[r²SCAN] trigonal intermetallic Ba₂Ni₃ (P3̄m1): spin polarisation of the current, negative for the minority spin = 0.0 %, lowest plasma frequency of any direction = 1.98 eV, highest plasma frequency of any direction = 2.99 eV, resistivity times mean free path = 25.1 10⁻¹⁶ Ω m², resistivity times mean free path, along the best axis = 20.6 10⁻¹⁶ Ω m², resistivity times mean free path, along the worst axis = 45.1 10⁻¹⁶ Ω m²
[r²SCAN] rhombohedral lithium barium copper silicide Li₂BaCu₂Si₂ (R3̄m), wavelength: 633, thickness: 10: least plasma energy over polarisations = 2.38 eV, ratio of the second-greatest to the greatest of the three principal plasma energies = 1, width of the clear window above the lowest plasmon = 0.00 eV, reflectance at 633 nm = 66 %, plasmonic quality −ε1/ε2 at 633 nm = 0.87, lightness L* = 79
[r²SCAN] tetragonal intermetallic TiAl₂ (I4/mmm): density = 3.53 g/cm³, cohesive energy = 4.23 eV/atom, states at Fermi level = 0.441 per eV per atom [lab value: TiAl2 (I41/amd): density 3.512 g/cm³ (X-ray density)]
[r²SCAN] hexagonal strontium magnesium silver phosphide Sr₂Mg₂AgP₃ (P6₃/mmc): density = 3.78 g/cm³, energy above competing phases = 3 meV/atom, cohesive energy = 3.56 eV/atom
[r²SCAN] hexagonal hafnium tantalum gold boride Hf₂TaAuB₄ (P6̄m2): magnetic moment = 0.00 μB/atom
[r²SCAN] tetragonal TlAsO₄ (I4̄): density = 5.48 g/cm³, energy above competing phases = 93 meV/atom, cohesive energy = 3.75 eV/atom
[r²SCAN] rhombohedral CoCuSmCaO₆ (R3): formation energy = -2.10 eV/atom
[G0W0@r²SCAN] Rb2ZnGeO4 (Pc): least direct gap by G0W0 from r2SCAN = 5.78 eV, excess of the least direct gap over the band gap by G0W0 from r2SCAN = 0.05 eV
[r²SCAN+rVV10] cubic barium bismuth scandium oxide Ba₂BiScO₆ (Fm3̄m): volume = 14.6 Å³/atom
[rev-vdW-DF2] monoclinic NaNH₃I (Cc): magnetic moment = 0.00 μB/atom
[Boltzmann equation in r²SCAN] monoclinic francium aluminum oxide FrAl₃O₅ (C2/c), temperature: 300: mean lattice thermal conductivity in r2SCAN at 300 K = 1.62 W/(m K), lattice thermal conductivity in its worst direction at 300 K by the Boltzmann equation in r2SCAN = 0.96 W/(m K), ratio of the best direction's lattice thermal conductivity to the worst's at 300 K by the Boltzmann equation in r2SCAN = 2.45, mean width of the phonons, as a share of their frequency, at 300 K by the Boltzmann equation in r2SCAN = 2.7 %, share of the lattice thermal conductivity that is tunnelling between modes at 300 K by the Boltzmann equation in r2SCAN = 24 %
[r²SCAN] orthorhombic zirconium titanium oxide ZrTiO₄ (P2₁2₁2): hydrostatic piezoelectric coefficient = 0.0 pC/N, largest piezoelectric shear coefficient = 6.2 pC/N, largest coupling of a shear thickness vibration = 0.2 %